compound  system  functional  remark  electronic energy change on forming the intermediate adduct from the isolated reactants [kJ/mol]  ΔE(TS2) relative to separated reactants, Sn-O formation with Si-Sn and O-O cleavage and H transfer [kJ/mol]
SiH₂(OH)-SnH₃ + HO₂⁻ reaction in aqueous solution (Si–Sn bond oxidation, SiGeSn cluster model)  extra explicit H2O: 3, etchant: 1 mol/L, reaction type: multistep oxidation  ωB97M-V/SMD//B3LYP-D4  this method missed its lab check  -70.0  -49.5